DFT results

1. orthorhombic Sc2InN3 (Immm, orthorhombic), under 10 GPa pressure: r2SCAN cell volume per atom 11 Å³ per atom
2. monoclinic Nb3VO10 (Pm, monoclinic): r2SCAN+D3(BJ) cell volume per atom 13 Å³ per atom